Calculated properties

| crystal | symmetry | case | theory | remark | result |
|---|---|---|---|---|---|
| Al4TeSeS2 | #156 | Zn_{Al} center (site 3 of 4), on 1 of 16 sublattice sites | PBE+D3(BJ) | doubtful: the moment doesn't fit the electron count, so bands are partly filled on this k-mesh | net spin moment of the cell 0.556 μB; largest spin moment on one atom 0.077 μB |
| GeSiO4 | #113 | (1 0 0) face, 4.4 Å thick | DFT (PBE) | - | mean distance to the nearest neighbour 1.679 Å; distance between the film's outermost nuclei 3.809 Å; shortest distance between two atoms 1.629 Å |
| Ti2CoCu | #11 | - | r2SCAN meta-GGA | - | density of states within about 0.2 eV of the Fermi level 0.959 states/eV per atom |
| Li6CdCl8 | #225 | - | PBE+D3(BJ) | doubtful: it includes the strain energy of another functional's geometry | energy of formation -1.80 eV per atom |
| AgCoO2 | R-3m | neutral Co-on-Ag antisite, 28-atom cell | DFT (PBEsol) | - | net spin moment of the cell 2 μB; largest spin moment on one atom 1.707 μB |
| Ga3PAs2 | #44 | (0 1 0) face, 17.8 Å thick | HSE06@PBE | - | calculated band gap 1.51 eV |
| GeSn2N4 | #11 | - | r2SCAN+D3(BJ) | - | calculated smallest direct gap 0.960 eV |
| CaMn2P2 | P-3m1 | (11-20) surface, 7.5 Å film | DFT (PBEsol) | - | net moment 0.83 μB per atom |
| libethenite HCu2PO5 | - | N_{O} center (site 2 of 4), on 1 of 20 sublattice sites | r2SCAN meta-GGA | doubtful: the moment doesn't fit the electron count, so bands are partly filled on this k-mesh | net spin moment of the cell 7.866 μB; largest spin moment on one atom 0.722 μB |
| Zn6SSe5 | #156 | V_{Zn}^{×} center (site 3 of 6), 48-atom supercell | r2SCAN meta-GGA | doubtful | net spin moment of the cell 0.273 μB; largest spin moment on one atom 0.031 μB |
| HfSiO4 (hafnium orthosilicate) | #141 | (1 1 0) face, 9.3 Å thick | PW91 | - | calculated smallest direct gap 4.527 eV |
| Cu3Ga | #194 | (0001) face, 8.5 Å thick | PW91 | - | density of states within about 0.2 eV of the Fermi level 0.365 states/eV per atom |
| CdAl4 | #166 | (10-11) face, 5.0 Å thick | DFT (PBE) | - | calculated band gap 0.00 eV |
| Cs3TaO8 | #121 | F_{O} center (site 1 of 2), on 1 of 16 sublattice sites | PBE0@PBE | - | calculated gap between filled and empty levels 3.381 eV; net spin moment of the cell 1 μB; largest spin moment on one atom 0.297 μB |
| SbAs2P | Pm | - | DFT (PBEsol) | - | density of states within about 0.4 eV of the Fermi level 0.212 states/eV per atom; energy of mixing from AsP and SbAs in the R3m structure 67.94 meV/atom |
| Nb2WO8 | #65 | - | r2SCAN meta-GGA | doubtful: it includes the strain energy of another functional's geometry | energy of mixing from W3O8 and Nb3O8 in the Cmmm structure -162.2 meV/atom |